{"compound": "A-La2O3", "system": "nitrogen substituting for oxygen complexed with strontium substituting for lanthanum, defect charge +3, S = 1/2, O position (4 × La, d_avg = 2.39 Å), ~C1 point symmetry", "method": "r2SCAN on HSE06 geometries", "net spin on all the La atoms [electrons]": 0.02, "net spin on all the N atoms [electrons]": 0.56, "net spin on all the O atoms [electrons]": 0.41, "net spin on all the Sr atoms [electrons]": 0.00}